Fe3Li4NiO8 [C2/m, No. 12] by r2SCAN -> E_f -1.78 eV per atom
ClPaSe2 [P21/m, No. 11] by r2SCAN -> E_f -1.69 eV per atom
Cd3In2S6 [R3, No. 146] by HSEsol -> E_f -0.71 eV per atom
RbBeP [P4/nmm] by r2SCAN+rVV10 -> E_f -0.46 eV per atom
GdNaO2 [R-3m, No. 166] by PBE -> E_f -2.70 eV per atom
CdK2O2 [I4/mmm, No. 139] by PBE -> E_f -1.13 eV per atom
GaRh2 [Cmmm, No. 65] by PBE -> E_f -0.35 eV per atom
TaMnGe [Pnma] by r2SCAN -> E_f -0.34 eV per atom
AuBa2NbO6 [I4/m, No. 87] by HSE06 -> E_f -2.22 eV per atom
Gd7P3Se6 [P-31m, No. 162] by PBE -> E_f -1.79 eV per atom
SmMn4Al8 [I4/mmm] by r2SCAN -> E_f -0.36 eV per atom
Br4Cl2ORe2 [C2/m, No. 12] by r2SCAN+rVV10 -> E_f -0.67 eV per atom
K4Se4Ti [P-421c, No. 114] by PBE -> E_f -1.24 eV per atom
Cu3K3P2 [R-3m, No. 166] by r2SCAN -> E_f -0.42 eV per atom
CsSe4TlY2 [P2/m, No. 10] by r2SCAN+rVV10 -> E_f -1.81 eV per atom
CuIK2O6 [Fm-3m, No. 225] by r2SCAN -> E_f -0.82 eV per atom
CoFeSi2 [P21, No. 4] by r2SCAN -> E_f -0.40 eV per atom
STe3Zn4 [P-43m, No. 215] by r2SCAN+rVV10 -> E_f -0.60 eV per atom
Cl2CsCu [P-6m2, No. 187] by PBE -> E_f -1.25 eV per atom
CsMgNaO2 [C2/c, No. 15] by r2SCAN -> E_f -1.91 eV per atom
Al2CsF7 [P4/mmm, No. 123] by r2SCAN -> E_f -3.68 eV per atom
Li2FeCrO4 [R-3m] by r2SCAN+U -> E_f -2.16 eV per atom
SiTcTi [Pnma, No. 62] by r2SCAN -> E_f -0.74 eV per atom
BrHgI [P212121, No. 19] by r2SCAN+rVV10 -> E_f -0.42 eV per atom